| formula | symmetry | method | volume per atom [A^3/atom] |
|---|---|---|---|
| β-trigermanium tetranitride | P63/m | GGA-PBE | 13 |